Calculated properties

Fe4Zn3, (001)-oriented slab, ~10 Å thick ({100} of the parent cubic lattice), outermost Zn replaced by Ag by DFT-PBEsol -> ⟨d_NN⟩ 2.493 Å, thickness between the outermost atoms 8.944 Å, nearest-neighbor distance between a substituted site and the rest of the film 2.704 Å
ordered Cd0.8Hg0.2Te (010) surface (Cm), t_film = 4.6 Å by DFT-HSE06 -> ⟨d_NN⟩ 2.757 Å, separation of the film's two opposite outermost atomic planes 2.833 Å, minimum interatomic distance 2.751 Å
CaFeGe2O6 (001) surface (C2/c), t_film = 5.2 Å by DFT-r2SCAN -> ⟨d_NN⟩ 1.800 Å, separation of the film's two opposite outermost atomic planes 4.662 Å, minimum interatomic distance 1.689 Å
Ca2PdAu, (010)-oriented slab, ≈9-Å-thick layer with the outermost Au substituted by Cu, indices in the ordered crystal's lattice basis by DFT-PBEsol -> ⟨d_NN⟩ 2.753 Å, thickness between the outermost atoms 6.669 Å, nearest-neighbor distance between a substituted site and the rest of the film 2.552 Å
Al2NP (010) surface (Cm), t_film = 6.9 Å by DFT-HSE06 -> ⟨d_NN⟩ 1.958 Å, separation of the film's two opposite outermost atomic planes 6.183 Å, minimum interatomic distance 1.791 Å
HfCo4As2 (100) surface (P42/mnm), t_film = 7.0 Å by DFT-PBEsol -> ⟨d_NN⟩ 2.382 Å, separation of the film's two opposite outermost atomic planes 6.666 Å, minimum interatomic distance 2.316 Å
ordered Hf0.25Zr0.5Ti0.25S2 (P2), 2D slab, 2-layer by HSE06+D3 -> ⟨d_NN⟩ 2.478 Å, thickness between the outermost atoms 8.904 Å, average interlayer distance d 5.987 Å
monoclinic NiCo2Se4 (001) surface (C2/m), t_film = 10.5 Å by DFT-r2SCAN -> ⟨d_NN⟩ 2.289 Å, separation of the film's two opposite outermost atomic planes 9.965 Å, minimum interatomic distance 2.220 Å
Y3PBi2 (P-3m1), (10-10) surface, 3.6 Å film by DFT-PBEsol -> ⟨d_NN⟩ 2.858 Å, separation of the film's two opposite outermost atomic planes 3.950 Å, minimum interatomic distance 2.738 Å
NaZnAsO4 (100) surface (I-4), t_film = 5.1 Å by DFT-r2SCAN -> ⟨d_NN⟩ 1.835 Å, separation of the film's two opposite outermost atomic planes 3.336 Å, minimum interatomic distance 1.696 Å
NaLiZnSe2 (C2/m), (010) surface, 6.1 Å film by DFT-HSE06 -> ⟨d_NN⟩ 2.470 Å, separation of the film's two opposite outermost atomic planes 4.385 Å, minimum interatomic distance 2.376 Å
AgCd2GaO4 (100) surface (I-42m), t_film = 10.2 Å by DFT-r2SCAN -> ⟨d_NN⟩ 1.967 Å, separation of the film's two opposite outermost atomic planes 9.651 Å, minimum interatomic distance 1.803 Å